DFT results

[r²SCAN ΔSCF] amorphous InGaZnO4 of low density (5.24 g/cm³), Ga atom (with a share of the trapped electrons; neighbours O at 1.81 and 1.94 Å; H at 1.82 Å; nearest metal In at 2.61 Å; 1.72 Å from the defect) at an O vacancy holding one H (charge -1; as H on metal; the missing O was bonded to 2 Ga and 1 Zn; nearest metals Ga at 1.7 Å, Ga at 1.8 Å, Zn at 3.1 Å, Zn at 3.3 Å and In at 3.4 Å) (remark: not checked against measurements; a learned potential made the glass; metals trap two of the electrons, and in HSE06 such forms are almost never as stable as charge +1; without the cell's charged background, about 0.2 eV higher per unit of positive charge): core-level Ga 2p binding-energy shift (relative to its element's mean in the defect-free film) = -0.03 eV